{"compound": "interstitial H in amorphous In-Ga-Mg-O with an In:Ga:Mg atomic ratio of 1:1:1", "system": "Fermi level at the conduction band edge, relative to ½H2", "method": "HISS", "remark": "a learned potential made the glass; not checked against measurements", "site-to-site variation (standard deviation) of ΔH_f for the defect with charge +1 [eV]": 0.30, "SD over sites of the formation energy E_f in the -1 charge state (non-hydride configurations excluded at -1) [eV]": 0.30}
{"compound": "an O vacancy holding one H in amorphous In-La oxide (In:La = 5:1)", "system": "Fermi level at the conduction band minimum, against ½O2 and ½H2", "method": "HISS", "remark": "a learned potential made the glass; not checked against measurements", "site-to-site variation (standard deviation) of ΔH_f for the defect with charge +1 [eV]": 0.28}
{"compound": "H at an interstitial site in amorphous Sn-Zn oxide (Sn:Zn = 1:2 at. ratio)", "system": "Fermi level at the conduction band edge, relative to ½H2", "method": "HISS", "remark": "a learned potential made the glass; not checked against measurements", "site-to-site variation (standard deviation) of ΔH_f for the defect with charge +1 [eV]": 0.25}
{"compound": "H at an O vacancy site in amorphous In Si oxide with In and Si in the atomic ratio 5:1", "system": "E_F at the conduction band edge, referenced to half the total energies of O2 and H2", "method": "HISS", "remark": "a learned potential made the glass; not checked against measurements", "site-to-site variation (standard deviation) of ΔH_f for the defect with charge +1 [eV]": 0.47}
{"compound": "V_O in a-InGaZnO4 (cooling rate 3 K/ps)", "system": "Fermi level at the conduction band edge, relative to ½O2", "method": "HISS", "remark": "a learned potential made the glass; not checked against measurements", "site-to-site variation (standard deviation) of ΔH_f for the defect with charge +2 [eV]": 0.76}
{"compound": "hydrogen-occupied oxygen vacancy (one H) in amorphous SnO2", "system": "E_F at the conduction band edge, referenced to half the total energies of O2 and H2", "method": "r2SCAN", "remark": "a learned potential made the glass; not checked against measurements", "site-to-site variation (standard deviation) of ΔH_f for the defect with charge +1 [eV]": 0.48}
{"compound": "F at an interstitial site in amorphous Ga-Zn oxide (Ga:Zn = 5:1 at. ratio)", "system": "Fermi level at the conduction band edge, relative to ½F2", "method": "HSE06", "remark": "a learned potential made the glass; not checked against measurements", "site-to-site variation (standard deviation) of ΔH_f for the defect with charge -1 [eV]": 0.17}
{"compound": "interstitial H in amorphous In-Ga-Sn-O with an In:Ga:Sn atomic ratio of 4:1:1", "system": "Fermi level at the conduction band edge, relative to ½H2", "method": "DD-PBE0", "remark": "a learned potential made the glass; not checked against measurements; some of its traps are shallow in r2SCAN, and may ionise in a larger cell", "site-to-site variation (standard deviation) of ΔH_f for the defect with charge -1 [eV]": 0.62}
{"compound": "hydrogen-occupied oxygen vacancy (one H) in a-In-Sn-Zn-O, metal atomic ratio In:Sn:Zn = 4:1:1", "system": "E_F at the conduction band edge, referenced to half the total energies of O2 and H2", "method": "r2SCAN", "remark": "a learned potential made the glass; not checked against measurements", "site-to-site variation (standard deviation) of ΔH_f for the defect with charge +1 [eV]": 0.39}